Computed values

When GeSi2O6 (C222) is calculated with DFT (PBEsol), the mean atomic volume is 14.6 A^3/atom.
When Cd4TeS3 (P-43m) (uniaxial [111] strain of +1.6%) is calculated with DFT-LDA, the mean atomic volume is 26.6 A^3/atom.